InGa3O6 in Cm, neutral O vacancy (site 5 of 6), 30-atom cell; r2SCAN meta-GGA; theoretical largest Eg near the Fermi energy 1.794 eV; theoretical occupied-unoccupied gap 1.794 eV; vs expt.: (In0.25Ga0.75)2O3 (alloy): band gap = 4.55 eV (PLD film)
matlockite-type BaFCl in P4/nmm; HSE06@PBE; theoretical largest Eg near the Fermi energy 6.815 eV; theoretical occupied-unoccupied gap 6.815 eV
Cd4SeTe3 in R3m; AM05; theoretical largest Eg near the Fermi energy 0.382 eV; theoretical occupied-unoccupied gap 0.382 eV
GeSi6 in Cm; GFN1-xTB (tight binding); theoretical largest Eg near the Fermi energy 0.447 eV; theoretical occupied-unoccupied gap 0.447 eV